Relaxed structures from a DFT study of ScBr3 adsorbed on Al/Sc-terminated Al3Sc(111) precovered with 5.2 C2H5 per nm²

They can include metastable forms and reference structures, such as a clean host or a free molecule. Learned potentials proposed many of the starting structures, and made any amorphous part.

A slab (Al48Br3C12H30Sc17), relaxed in rev-vdW-DF2 with the first 32 atoms held:
110
Lattice="11.5808 0 0 -5.7904 10.0292 0 0 0 27.5" pbc="T T F"
Sc 0 0 6
Al 2.895 0 6
Sc 5.79 0 6
Al 8.686 0 6
Al -1.448 2.507 6
Al 1.448 2.507 6
Al 4.343 2.507 6
Al 7.238 2.507 6
Sc -2.895 5.015 6
Al 0 5.015 6
Sc 2.895 5.015 6
Al 5.79 5.015 6
Al -4.343 7.522 6
Al -1.448 7.522 6
Al 1.448 7.522 6
Al 4.343 7.522 6
Al 1.448 0.836 8.364
Al 4.343 0.836 8.364
Al 7.238 0.836 8.364
Al 10.133 0.836 8.364
Sc 0 3.343 8.364
Al 2.895 3.343 8.364
Sc 5.79 3.343 8.364
Al 8.686 3.343 8.364
Al -1.448 5.85 8.364
Al 1.448 5.85 8.364
Al 4.343 5.85 8.364
Al 7.238 5.85 8.364
Sc -2.895 8.358 8.364
Al 0 8.358 8.364
Sc 2.895 8.358 8.364
Al 5.79 8.358 8.364
Al 0.013 1.643 10.745
Sc 8.668 1.729 10.653
Al -1.492 4.217 10.694
Sc 0.035 6.65 10.734
Al 2.883 6.668 10.677
Al -1.463 9.14 10.727
Al 1.417 9.253 10.705
Sc 2.879 1.63 10.761
Al 5.757 1.682 10.827
Al 1.424 4.149 10.793
Al 4.324 4.18 10.835
Al -2.921 6.657 10.769
Sc 5.734 6.702 10.787
Al -4.342 9.148 10.751
Al 4.294 9.214 10.798
Al 7.204 4.189 10.856
Al -1.372 2.57 12.856
Al 1.57 7.651 12.905
Al 8.611 0.085 13.025
Al -1.429 7.432 12.951
Al -2.884 9.838 13.003
Al -4.304 7.481 13.122
Sc 0.01 0.025 13.216
Al 4.221 2.408 13.162
Al 1.394 2.463 13.179
Al 7.287 2.46 13.158
Sc 2.846 5.061 13.171
Al 5.717 5.096 13.232
Al 4.259 7.702 13.176
Al 0.036 4.922 13.296
Sc -0.081 9.966 13.281
Sc 8.683 5.017 13.477
H 1.996 6.141 14.927
C 0.919 1.455 14.991
C 4.958 1.962 15.025
C 7.952 3.105 15.031
H 9.03 3.389 14.967
C 4.572 5.119 15.045
C 1.083 5.507 15.046
H 1.255 0.403 15.14
H 5.772 1.203 15.075
H 3.856 4.263 15.09
H 3.949 6.035 15.053
C 4.851 8.316 15.079
H 5.543 2.882 15.161
H 0.349 6.308 15.24
H 5.511 9.196 15.233
H 7.421 4.033 15.323
H 10.369 1.135 15.429
H 5.531 7.514 15.405
H 1.761 1.982 15.464
Sc -2.552 8.155 15.487
C -0.343 1.698 15.814
H -0.635 2.757 15.799
H 2.956 9.189 15.774
Br -0.054 8.83 15.906
H 8.262 1.158 15.999
C 3.714 8.459 16.098
H 3.41 0.92 16.205
H 1.887 3.826 16.229
Br -2.246 5.729 16.209
C 4.103 1.769 16.276
C 7.92 2.171 16.251
C 1.236 4.703 16.339
H 3.176 7.51 16.256
C 5.311 5.138 16.396
H 6.117 5.886 16.421
H 3.503 2.665 16.497
H 5.764 4.167 16.639
H 6.909 2.074 16.668
H 0.263 4.354 16.709
H -0.199 1.387 16.864
H 8.568 2.558 17.055
H 1.67 5.334 17.134
H 4.102 8.78 17.08
H 4.729 1.582 17.165
H 4.613 5.379 17.216
Br -4.011 8.889 17.395

A slab (Al48Br3C12H30Sc17), relaxed in rev-vdW-DF2 with the first 32 atoms held:
110
Lattice="11.5808 0 0 -5.7904 10.0292 0 0 0 27.5" pbc="T T F"
Sc 0 0 6
Al 2.895 0 6
Sc 5.79 0 6
Al 8.686 0 6
Al -1.448 2.507 6
Al 1.448 2.507 6
Al 4.343 2.507 6
Al 7.238 2.507 6
Sc -2.895 5.015 6
Al 0 5.015 6
Sc 2.895 5.015 6
Al 5.79 5.015 6
Al -4.343 7.522 6
Al -1.448 7.522 6
Al 1.448 7.522 6
Al 4.343 7.522 6
Al 1.448 0.836 8.364
Al 4.343 0.836 8.364
Al 7.238 0.836 8.364
Al 10.133 0.836 8.364
Sc 0 3.343 8.364
Al 2.895 3.343 8.364
Sc 5.79 3.343 8.364
Al 8.686 3.343 8.364
Al -1.448 5.85 8.364
Al 1.448 5.85 8.364
Al 4.343 5.85 8.364
Al 7.238 5.85 8.364
Sc -2.895 8.358 8.364
Al 0 8.358 8.364
Sc 2.895 8.358 8.364
Al 5.79 8.358 8.364
Al -0.032 1.628 10.741
Sc 8.678 1.629 10.674
Al 5.785 1.673 10.716
Al 4.336 4.168 10.742
Al 2.866 6.622 10.748
Al -2.894 6.681 10.703
Sc -0.014 6.652 10.699
Al -4.352 9.203 10.709
Al -1.43 9.204 10.716
Al 1.411 4.117 10.788
Al -1.451 4.154 10.81
Al 7.222 4.185 10.77
Sc 5.777 6.68 10.807
Al 4.296 9.116 10.798
Al 1.458 9.151 10.779
Sc 2.879 1.664 10.857
Al -4.177 7.62 12.915
Al 7.279 2.611 12.968
Al -1.433 7.705 12.965
Al 8.605 0.039 13.127
Al 10.13 2.458 13.105
Al 4.54 2.567 13.058
Al 1.475 7.449 13.08
Sc 5.735 9.961 13.124
Sc 5.875 0.055 13.19
Sc 2.85 4.923 13.183
Al -0.096 5.047 13.232
Sc -2.893 5.088 13.189
Al 1.332 2.563 13.267
Al 4.279 7.501 13.291
Al 5.775 5.042 13.398
Al 2.907 0.017 13.54
C 7.689 0.322 15.053
C 2.251 3.33 15.084
C -1.141 5.449 15.052
H -2.062 6.081 15.056
C 4.991 8.547 15.056
H 4.779 9.644 15.149
C 6.761 5.154 15.229
H 6.085 8.433 15.193
H 5.579 0.934 15.268
H 8.085 1.31 15.347
H 3.1 2.67 15.323
H 7.87 5.175 15.299
H 3.257 5.343 15.258
H -0.394 6.202 15.373
H 0.075 9.171 15.385
H 2.542 9.598 15.532
C 6.289 0.145 15.627
H 1.376 2.873 15.587
H 6.473 6.148 15.617
C -3.076 9.968 15.668
H 1.665 0.284 15.786
H -2.003 3.583 15.842
C 2.489 4.68 15.754
H -3.46 7.828 15.808
H 6.62 3.066 15.867
H 1.572 5.274 15.861
H 3.414 0.721 16.017
C -1.276 4.364 16.124
H 3.214 7.81 16.14
H -1.764 8.281 16.07
C 6.303 4.064 16.209
H -0.325 3.842 16.296
H 5.208 4.033 16.308
C 4.306 7.881 16.264
C -2.802 8.59 16.258
H 4.674 6.855 16.411
H 6.252 0.233 16.724
H 2.925 4.542 16.758
H -1.602 4.782 17.092
H 6.721 4.216 17.219
H 4.507 8.443 17.191
H -2.934 8.435 17.365
Br -0.123 1.26 17.687
Sc 2.172 0.369 18.024
Br 3.885 2.09 18.489
Br -3.743 8.76 19.861

A slab (Al48Br3C12H30Sc17), relaxed in rev-vdW-DF2 with the first 32 atoms held:
110
Lattice="11.5808 0 0 -5.7904 10.0292 0 0 0 27.5" pbc="T T F"
Sc 0 0 6
Al 2.895 0 6
Sc 5.79 0 6
Al 8.686 0 6
Al -1.448 2.507 6
Al 1.448 2.507 6
Al 4.343 2.507 6
Al 7.238 2.507 6
Sc -2.895 5.015 6
Al 0 5.015 6
Sc 2.895 5.015 6
Al 5.79 5.015 6
Al -4.343 7.522 6
Al -1.448 7.522 6
Al 1.448 7.522 6
Al 4.343 7.522 6
Al 1.448 0.836 8.364
Al 4.343 0.836 8.364
Al 7.238 0.836 8.364
Al 10.133 0.836 8.364
Sc 0 3.343 8.364
Al 2.895 3.343 8.364
Sc 5.79 3.343 8.364
Al 8.686 3.343 8.364
Al -1.448 5.85 8.364
Al 1.448 5.85 8.364
Al 4.343 5.85 8.364
Al 7.238 5.85 8.364
Sc -2.895 8.358 8.364
Al 0 8.358 8.364
Sc 2.895 8.358 8.364
Al 5.79 8.358 8.364
Al 5.791 1.635 10.689
Sc 8.688 1.631 10.699
Al 4.322 4.202 10.706
Al 7.182 4.171 10.738
Sc -0.007 6.625 10.706
Al -2.887 6.673 10.69
Al -4.363 9.223 10.704
Al -0.025 1.634 10.755
Sc 2.894 1.676 10.809
Al -1.471 4.142 10.764
Al 1.398 4.117 10.833
Al 2.869 6.638 10.756
Sc 5.792 6.702 10.807
Al 4.305 9.145 10.792
Al -1.489 9.17 10.808
Al 1.44 9.152 10.802
Al 4.523 2.629 12.944
Al 7.234 2.561 12.929
Al -1.482 7.495 13.009
Al -4.173 7.68 12.966
Al -1.454 2.557 13.127
Sc 8.565 5.06 13.085
Al 1.479 7.491 13.081
Sc 5.771 0.018 13.194
Al 8.586 0.02 13.223
Sc 2.875 4.967 13.205
Sc 5.742 10.007 13.167
Al 1.413 2.538 13.282
Al 5.775 5.059 13.301
Al 4.301 7.584 13.268
Al 2.885 0.059 13.374
Al -0.139 5.082 13.457
C 7.607 0.387 15.075
H 6.611 0.879 15.136
C 2.241 3.282 15.13
C 6.845 5.072 15.121
C 5.198 8.389 15.085
C 4.033 0.055 15.165
H 0.47 0.332 15.23
H 7.941 5.294 15.218
H -0.844 9.438 15.164
H 8.259 1.246 15.327
H 3.782 4.855 15.291
H 6.058 7.757 15.346
H 2.969 2.499 15.396
H 2.096 5.477 15.395
H 4.378 1.06 15.472
H 10.306 0.377 15.649
H -1.628 4.888 15.623
C -0.573 5.231 15.572
H 6.411 5.984 15.565
H 4.33 7.946 15.611
H 1.316 3.016 15.677
C 2.752 4.619 15.663
C 5.411 9.773 15.686
H 7.131 3.011 15.805
H -1.059 7.322 15.8
H 2.248 8.376 15.812
H 0.09 4.419 15.935
H 0.684 6.963 15.906
H 5.468 3.591 15.976
C 6.525 3.893 16.049
H -3.092 8.55 16.02
C -0.317 6.603 16.175
C 1.919 9.359 16.19
C -2.635 9.516 16.294
H 2.34 0.183 16.537
H 0.948 9.199 16.684
H 5.726 9.717 16.74
H 2.84 4.645 16.761
H 2.624 9.672 16.975
H 6.732 4.148 17.101
H -2.059 9.358 17.222
H -0.343 6.719 17.29
Br 9.77 2.408 17.589
Sc -1.104 4.763 17.882
Br -3.037 6.174 18.505
Br 0.996 4.883 19.168

A slab (Al48Br3C12H30Sc17), relaxed in rev-vdW-DF2 with the first 32 atoms held:
110
Lattice="11.5808 0 0 -5.7904 10.0292 0 0 0 27.5" pbc="T T F"
Sc 0 0 6
Al 2.895 0 6
Sc 5.79 0 6
Al 8.686 0 6
Al -1.448 2.507 6
Al 1.448 2.507 6
Al 4.343 2.507 6
Al 7.238 2.507 6
Sc -2.895 5.015 6
Al 0 5.015 6
Sc 2.895 5.015 6
Al 5.79 5.015 6
Al -4.343 7.522 6
Al -1.448 7.522 6
Al 1.448 7.522 6
Al 4.343 7.522 6
Al 1.448 0.836 8.364
Al 4.343 0.836 8.364
Al 7.238 0.836 8.364
Al 10.133 0.836 8.364
Sc 0 3.343 8.364
Al 2.895 3.343 8.364
Sc 5.79 3.343 8.364
Al 8.686 3.343 8.364
Al -1.448 5.85 8.364
Al 1.448 5.85 8.364
Al 4.343 5.85 8.364
Al 7.238 5.85 8.364
Sc -2.895 8.358 8.364
Al 0 8.358 8.364
Sc 2.895 8.358 8.364
Al 5.79 8.358 8.364
Al -0.018 1.643 10.726
Sc 2.931 1.662 10.698
Al 5.786 1.654 10.718
Al -1.458 4.193 10.746
Sc 0.023 6.646 10.729
Al 2.895 6.639 10.69
Al -1.475 9.149 10.72
Al -4.323 9.176 10.743
Al 1.421 9.229 10.663
Sc 8.692 1.733 10.779
Al 1.47 4.184 10.752
Al -2.894 6.651 10.752
Sc 5.775 6.704 10.767
Al 4.29 9.192 10.774
Al 4.375 4.161 10.896
Al 7.22 4.167 10.911
Al 1.408 2.492 12.832
Al 1.533 7.631 12.876
Al 8.506 0.013 12.972
Al -1.436 7.472 12.957
Al -2.94 10.011 13.033
Al -4.215 7.516 13.068
Al 4.229 7.637 13.092
Al -1.248 2.518 13.229
Al 5.755 5.218 13.248
Sc -0.103 9.947 13.177
Sc 5.753 9.999 13.161
Al 4.295 2.439 13.322
Al 7.125 2.466 13.283
Sc 2.869 5.01 13.262
Sc -2.847 5 13.397
Al 0.07 4.965 13.406
H 2.363 1.924 14.878
H 2.204 6.283 14.877
C 3.09 2.752 15.042
C 7.85 3.326 15.034
C 4.823 8.292 14.955
H -0.095 0.789 15.134
C 10.671 1.55 15.068
H 8.956 3.45 15.06
H 2.431 3.652 15.074
C 1.212 5.784 15.087
H 0.547 6.673 15.053
H 5.635 9.025 15.141
H 7.442 4.346 15.199
C 5.114 4.998 15.21
H 5.37 7.379 15.217
H 5.261 3.914 15.279
H 4.014 5.11 15.334
H 9.768 1.025 15.415
Sc -2.548 8.45 15.441
H 2.934 9.214 15.659
H 0.466 3.049 15.848
Br -0.158 9.429 15.885
C 3.724 8.523 15.998
H 7.891 1.497 16.24
C -0.457 2.538 16.151
Br -2.146 6.026 16.167
H 3.213 7.579 16.246
C 7.502 2.523 16.293
H 6.677 6.19 16.278
H 6.415 2.437 16.426
H -1.206 3.312 16.365
H 4.308 1.697 16.527
C 3.609 2.542 16.478
C 5.749 5.635 16.471
C 1.266 5.363 16.566
H 2.003 4.578 16.776
H 4.111 3.426 16.89
H 0.291 5.016 16.922
H 4.144 8.922 16.937
H 5.061 6.324 16.979
H -0.246 2.008 17.096
H 2.769 2.297 17.148
Br -4.096 9.468 17.126
H 7.92 3.001 17.195
H 6 4.848 17.203
H 1.535 6.237 17.186

A slab (Al48Br3C12H30Sc17), relaxed in rev-vdW-DF2 with the first 32 atoms held:
110
Lattice="11.5808 0 0 -5.7904 10.0292 0 0 0 27.5" pbc="T T F"
Sc 0 0 6
Al 2.895 0 6
Sc 5.79 0 6
Al 8.686 0 6
Al -1.448 2.507 6
Al 1.448 2.507 6
Al 4.343 2.507 6
Al 7.238 2.507 6
Sc -2.895 5.015 6
Al 0 5.015 6
Sc 2.895 5.015 6
Al 5.79 5.015 6
Al -4.343 7.522 6
Al -1.448 7.522 6
Al 1.448 7.522 6
Al 4.343 7.522 6
Al 1.448 0.836 8.364
Al 4.343 0.836 8.364
Al 7.238 0.836 8.364
Al 10.133 0.836 8.364
Sc 0 3.343 8.364
Al 2.895 3.343 8.364
Sc 5.79 3.343 8.364
Al 8.686 3.343 8.364
Al -1.448 5.85 8.364
Al 1.448 5.85 8.364
Al 4.343 5.85 8.364
Al 7.238 5.85 8.364
Sc -2.895 8.358 8.364
Al 0 8.358 8.364
Sc 2.895 8.358 8.364
Al 5.79 8.358 8.364
Al -0.011 1.641 10.746
Al 5.817 1.649 10.665
Sc 2.876 1.701 10.738
Al 4.33 4.179 10.713
Al 7.251 4.18 10.744
Al -2.922 6.708 10.729
Sc -0.056 6.677 10.678
Al -4.335 9.186 10.737
Al -1.491 9.194 10.715
Al 1.476 9.167 10.748
Al 4.355 9.178 10.726
Sc 8.727 1.615 10.79
Al 1.428 4.169 10.813
Al 2.878 6.662 10.806
Sc 5.76 6.683 10.818
Al -1.449 4.154 10.863
Al 4.503 2.487 12.929
Al 7.219 2.549 12.905
Al 1.389 7.497 12.948
Al 2.908 0.056 13.03
Al 5.849 4.891 13.132
Al -4.303 7.574 13.061
Al -1.515 7.649 13.055
Sc 0.021 10.025 13.069
Sc 2.9 4.972 13.232
Sc -2.914 5.09 13.191
Al -0.045 5.09 13.178
Sc -5.755 9.969 13.198
Al 1.33 2.588 13.264
Al 2.846 9.9 13.305
Al 4.235 7.524 13.371
Al 10.021 2.44 13.553
H 3.438 3.55 14.88
C 7.403 0.35 14.986
C 2.429 3.08 15.008
H 4.176 5.292 14.992
H 6.288 0.443 15.066
H 2.752 2.025 15.115
C 6.658 4.898 15.051
C -0.826 5.346 15.091
H 2.638 6.203 15.102
C 3.752 6.32 15.069
H 7.721 1.382 15.209
H 7.758 4.752 15.184
H -1.928 5.375 15.261
H 6.508 5.918 15.428
H -0.529 4.388 15.532
C 9.984 2.278 15.638
H -0.523 7.476 15.61
Sc -3.07 8.655 15.581
H 9.855 1.193 15.734
H 6.131 2.86 15.726
H -0.525 2.428 15.832
H 0.867 6.45 15.926
C -0.233 6.464 15.949
Br -5.391 9.763 15.893
C 6.023 3.909 16.039
H 1.77 8.444 15.993
H 4.946 4.082 16.172
C 2.004 9.502 16.178
C 1.898 3.518 16.377
H 1.541 4.556 16.399
H 3.079 9.584 16.391
C 4.183 6.794 16.461
H 5.274 6.874 16.555
Br 4.22 0.323 16.678
H 8.122 2.602 16.741
H 1.075 2.871 16.712
C 9.167 2.934 16.748
H 9.167 4.032 16.737
H 3.772 7.777 16.701
H 6.476 4.02 17.038
H -0.549 6.37 17
H 2.693 3.423 17.137
H 1.46 9.807 17.088
H 3.836 6.086 17.233
Br -3.386 6.931 17.376
H 9.578 2.633 17.729
